Simulation summary

| crystal | case | functional | remark | result |
|---|---|---|---|---|
| amorphous SiO2 with 4.1 OH per 100 Å² of surface | reaction O-H* + benzaldehyde → O-(benzaldehyde·H)*, 1.45 nm² cell | r2SCAN+rVV10 | one patch of a glass that a learned potential made; the slab has a lower form | H–O separation at the saddle point for the bond that forms 0.98 Å; C–O separation at the saddle point for the bond that forms 2.31 Å; dTS(O–H) of the bond cleaved in the reaction 2.07 Å; lower bound on ν_imag of the transition state 112 1/cm; ZPE correction to the transition-state energy, relative to the separated reactants 0.09 eV |
| a-Si3N4 with 4.3 NH2/nm² and 4.3 NH/nm² | reaction CH3O3S* + H2O → MeSO3H + OH* at a full inhibitor layer of methanesulfonic acid (bound by MeSO3H + NH2* → CH3SO3* + NH3; 3.4 per nm²), 1.16 nm² cell | r2SCAN+rVV10 | one patch of a glass that a learned potential made; the slab has a lower form | H–O separation at the saddle point for the bond that forms 1.73 Å; O–Si separation at the saddle point for the bond that forms 2.22 Å; dTS(O–H) of the bond cleaved in the reaction 0.98 Å; dTS(O–Si) of the bond cleaved in the reaction 1.81 Å; lower bound on ν_imag of the transition state 140 1/cm; ZPE correction to the transition-state energy, relative to the separated reactants 0.11 eV |
| amorphous Ta2O5 with 4.7 OH per 100 Å² of surface | reaction O-H* + Hf(OtBu)4 → O-Hf(OtBu)3* + tBuOH (Hf(OtBu)4 = tetrakis(tert-butoxo)hafnium), 1.27 nm² cell | r2SCAN+rVV10 | crowded by its periodic images; one patch of a glass that a learned potential made; the slab has a lower form | H–O separation at the saddle point for the bond that forms 1.29 Å; Hf–O separation at the saddle point for the bond that forms 2.08 Å; dTS(O–H) of the bond cleaved in the reaction 1.16 Å; dTS(Hf–O) of the bond cleaved in the reaction 2.11 Å; lower bound on ν_imag of the transition state 286 1/cm; ZPE correction to the transition-state energy, relative to the separated reactants 0.01 eV |
| Cu2O(100) with 5.6 bridging OH per nm² (a model of copper's native oxide) | reaction C2H5O* + H2 → EtOH + H* at a full inhibitor layer of ethanol (bound by EtOH + OH* → C2H5O* + H2O; 5.6 per nm²), 1.43 nm² cell | r2SCAN+rVV10 | - | H–O separation at the saddle point for the bond that forms 1.57 Å; H–Cu separation at the saddle point for the bond that forms 1.64 Å; transition-state distance of the cleaved H-H bond 0.86 Å; shorter of the two scissile oxygen–copper bond distances at the transition state 1.82 Å; longer of the two scissile O–Cu bond lengths in the TS geometry 2.40 Å; lower bound on ν_imag of the transition state 168 1/cm |
| amorphous Al2O3 with 7.2 OH per nm² | reaction C6H5O* + H* → phenol at a full inhibitor layer of phenol (bound by phenol + OH* → C6H5O* + H2O; 3.6 per nm²), 1.11 nm² cell | r2SCAN+rVV10 | one patch of a glass that a learned potential made; the slab has a lower form | H–O separation at the saddle point for the bond that forms 1.19 Å; dTS(O–H) of the bond cleaved in the reaction 1.23 Å; dTS(O–Al) of the bond cleaved in the reaction 2.07 Å; lower bound on ν_imag of the transition state 804 1/cm; zero-point energy (ZPE) correction to the activation barrier -0.11 eV |
| hydroxylated MgO (111) surface carrying 13.1 bridging OH per square nanometre | reaction OH* + CF3COOH → O2CCF3* + H2O (surface group's replacement), 0.91 nm² cell | r2SCAN+rVV10 | the saddle covers only a later part of the step; the saddle may be that of another motion | TS distance between the H and O atoms that become bonded 0.96 Å; TS distance between the Mg and O atoms that become bonded 3.77 Å; TS bond length of the O–H bond that is cleaved 2.48 Å; length of the shortest of 3 scissile Mg–O bonds in the TS geometry 3.31 Å; length of the longest of 3 scissile Mg–O bonds in the TS geometry 4.14 Å; lower bound on the magnitude of the imaginary frequency at the transition state 94 1/cm |
| bare Ru(0001) slab | reaction C2H3O2* + H2O → AcOH + OH* at a full inhibitor layer of acetic acid (bound by AcOH → C2H3O2* + ½ H2; 7.6 per nm²), 1.57 nm² cell | r2SCAN+rVV10 | - | H–O separation at the saddle point for the bond that forms 1.31 Å; dTS(O–H) of the bond cleaved in the reaction 1.11 Å; shorter of the two scissile oxygen–ruthenium bond distances at the transition state 2.07 Å; longer of the two scissile O–Ru bond lengths in the TS geometry 3.50 Å; lower bound on ν_imag of the transition state 191 1/cm; ZPE correction to the transition-state energy, relative to the separated reactants 0.02 eV |
| Si(100)-2×1 with both atoms of every dimer capped by a single H | reaction Si-H* + Si(OEt)4 → Si-Si(OEt)3* + EtOH (ligand exchange on a hydrogen-ended surface), 1.18 nm² cell | r2SCAN+rVV10 | crowded by its periodic images; the saddle covers only part of the step | TS distance between the H and O atoms that become bonded 1.00 Å; d(Si–Si) at the TS (bond formed) 2.99 Å; TS bond length of the Si–H bond that is cleaved 2.21 Å; TS bond length of the Si–O bond that is cleaved 1.79 Å; lower bound on the magnitude of the imaginary frequency at the transition state 68 1/cm |
| model ruthenium native oxide, disordered RuO2 on Ru(0001), OH density 3.8 per nm² | reaction OH* + H2 → H* + H2O, 1.57 nm² cell | r2SCAN+rVV10 | one patch of a glass that a learned potential made | H–O separation at the saddle point for the bond that forms 1.56 Å; Ru–H separation at the saddle point for the bond that forms 1.87 Å; transition-state distance of the cleaved H-H bond 0.86 Å; dTS(Ru–O) of the bond cleaved in the reaction 1.99 Å; lower bound on ν_imag of the transition state 588 1/cm; ZPE correction to the transition-state energy, relative to the separated reactants 0.14 eV |
| TiN(111), with a full layer of O in the places of the next N, and H on one O in three, carrying the product of O-H* + MoO2Cl2 → O-MoO2Cl* + HCl | reaction MoO2Cl* + H2 → MoHOCl(OH)*, 0.93 nm² cell | r2SCAN+rVV10 | the reference surface relaxed to a lower form; the surface rearranged as it relaxed | H–O separation at the saddle point for the bond that forms 1.30 Å; Mo–H separation at the saddle point for the bond that forms 1.89 Å; transition-state distance of the cleaved H-H bond 0.98 Å; lower bound on ν_imag of the transition state 1286 1/cm; ZPE correction to the transition-state energy, relative to the separated reactants 0.09 eV |
| amorphous HfO2 with 6.7 OH per nm², carrying the product of O-H* + RuO4 → O-RuO3(OH)* | reaction RuO3(OH)* + H2 → (RuO3(OH)·H2)* (with its H-H bond parted), 1.19 nm² cell | r2SCAN+rVV10 | one patch of a glass that a learned potential made | H-O distance at the transition state (a bond that the reaction forms, shorter of two) 1.73 Å; H-O distance at the transition state (a bond that the reaction forms, longer of two) 1.80 Å; transition-state distance of the cleaved H-H bond 0.79 Å; lower bound on ν_imag of the transition state 450 1/cm; ZPE correction to the transition-state energy, relative to the separated reactants 0.09 eV |
| amorphous TiO2 with 4.1 OH per 100 Å² of surface | reaction C3H9OSi* + H2O → C3H10OSi + OH* at a full inhibitor layer of (dimethylamino)trimethylsilane (bound by SiMe3(NMe2) + H* → SiC3H9* + C2H7N; 3.4 per nm²), 1.46 nm² cell | r2SCAN+rVV10 | one patch of a glass that a learned potential made | H–O separation at the saddle point for the bond that forms 1.13 Å; O–Ti separation at the saddle point for the bond that forms 2.07 Å; dTS(O–H) of the bond cleaved in the reaction 1.27 Å; dTS(O–Ti) of the bond cleaved in the reaction 2.06 Å; lower bound on ν_imag of the transition state 585 1/cm; ZPE correction to the transition-state energy, relative to the separated reactants -0.01 eV |
| hydroxylated monoclinic ZrO2 (-111) surface with a bridging OH density of 4.5 nm⁻² | reaction C4H10O3P* + H2O → BuPO3H2 + OH* at a full inhibitor layer of butylphosphonic acid (bound by BuPO3H2 + OH* → PC4H10O3* + H2O; 4.5 per nm²), 1.33 nm² cell | r2SCAN+rVV10 | the reference surface relaxed to a lower form | H–O separation at the saddle point for the bond that forms 1.13 Å; O–Zr separation at the saddle point for the bond that forms 2.31 Å; dTS(O–H) of the bond cleaved in the reaction 1.30 Å; shorter of the two scissile oxygen–zirconium bond distances at the transition state 2.18 Å; longer of the two scissile O–Zr bond lengths in the TS geometry 4.55 Å; lower bound on ν_imag of the transition state 174 1/cm |